Computed values

A Ti atom (in C4H13N2OTi; bonded to O and 2 N, and to 2 O of the surface) of the adsorbed product of the step O-Ti(NMe2)3* + H2O → O-Ti(NMe2)2(OH)* + HNMe2 (earlier: Ti(NMe2)4 binds at O-H and loses NMe2 as HNMe2) on amorphous Ta2O5 with a surface OH density of 4.7 nm⁻² (coverage = 0.79/nm2) was studied in HSE06 ΔSCF on r2SCAN+rVV10 geometries (remark: not checked against measurements; one small patch, and a learned potential made the glass; the surface is metastable, as it has a lower form; the product may have lower forms; less sure for a transition metal in a compound), where its core-level Ti 2p3/2 binding-energy shift (relative to Ti bonded to 4 N in gaseous Ti(NMe2)4) equals 1.06 eV.
Within PBEsol ΔSCF on r2SCAN+rVV10 geometries, a surface Ti atom (bonded to H and 5 N; 0.1 Å below the adsorbate-free surface's top heavy atom; one of 3 alike) beside the adsorbed product of the step SiH3* → SiH2* + H* (earlier: SiH3(NiPr2) dissociates at its bond to NiPr2) on clean TiN(100) surface (coverage = 0.86/nm2) (remark: its lab check passed, but had no case like this; the product may have lower forms) is found to have a core-level Ti 2p3/2 binding-energy shift (relative to the substrate's own line) of 0.03 eV.
A surface Ti atom (bonded to 5 O, and to O of the adsorbate; 1.0 Å below the adsorbate-free surface's top heavy atom) beside the adsorbed product of the step H2O → OH* + H* (H2O dissociates at a bond to H) on pristine (110) facet of rutile-type TiO2 (coverage = 0.87/nm2) was studied in r2SCAN ΔSCF on r2SCAN+rVV10 geometries (remark: the product may have lower forms; less sure, as electrons probably drifted into a level that the hole pulls down; less sure for a transition metal in a compound), where its core-level Ti 2p3/2 binding-energy shift (relative to the substrate's own line) equals 0.31 eV and its final-state (screening) part of the Ti 2p3/2 shift (relative to the substrate's own line) equals 0.27 eV.
A Ti atom (bonded to 4 F, and to Mo of the surface) of intact adsorbed TiF4 on uncovered (110) face of molybdenum (coverage = 0.89/nm2) was studied in RPBE ΔSCF on r2SCAN+rVV10 geometries (remark: not checked against measurements; less sure for a transition metal in a compound), where its core-level Ti 2p3/2 binding-energy shift (relative to Ti bonded to 4 F in gaseous TiF4, after adding the adsorbate-free surface's work function) equals -7.08 eV.
Within HSE06 ΔSCF on r2SCAN+rVV10 geometries, a Ti atom (bonded to 4 N, and to N of the surface) of intact adsorbed Ti(NMe2)4 on pristine (0001) facet of β-phase Si3N4 (coverage = 0.67/nm2) (remark: not checked against measurements; the surface is metastable, as it has a lower form; at best metastable, as a reacted form is lower; less sure, as electrons probably drifted into a level that the hole pulls down; less sure for a transition metal in a compound) is found to have a core-level Ti 2p3/2 binding-energy shift (relative to Ti bonded to 4 N in gaseous Ti(NMe2)4) of 2.31 eV.
Within PBEsol ΔSCF on r2SCAN+rVV10 geometries, a Ti atom (bonded to 4 I, and to Ru of the surface) of intact adsorbed TiI4 on uncovered (0001) face of ruthenium (coverage = 0.99/nm2) (remark: not checked against measurements; partly dissociated, with a bond stretched by over 18%; at best metastable, as a reacted form is lower; less sure for a transition metal in a compound) is found to have a core-level Ti 2p3/2 binding-energy shift (relative to Ti bonded to 4 I in gaseous titanium tetraiodide, after adding the adsorbate-free surface's work function) of -3.39 eV.
A Ti atom (in Cl2Ti; bonded to 2 Cl, and to 3 Ta of the surface) of the adsorbed product of the step TiCl3* → TiCl2* + Cl* (earlier: TiCl4 dissociates at its bond to Cl) on bare Ta(110) (coverage 0.81 per nm²) was studied in RPBE ΔSCF on r2SCAN+rVV10 geometries (remark: not checked against measurements; may be in another magnetic state; the product may have lower forms; less sure for a transition metal in a compound), where its core-level Ti 2p3/2 binding-energy shift (relative to Ti bonded to 4 Cl in gaseous TiCl4, after adding the adsorbate-free surface's work function) equals -6.58 eV.
Within HSE06 ΔSCF on r2SCAN+rVV10 geometries, a Ti atom (bonded to 4 Br, and to O of the surface) of intact adsorbed TiBr4 on Si(100)-2×1 surface saturated with H–Si–Si–OH dimers, all oriented the same way within a row (coverage = 0.85/nm2) (remark: not checked against measurements; the surface is metastable, as it has a lower form; less sure, as electrons probably drifted into a level that the hole pulls down; less sure for a transition metal in a compound) is found to have a core-level Ti 2p3/2 binding-energy shift (relative to Ti bonded to 4 Br in gaseous TiBr4) of -2.57 eV.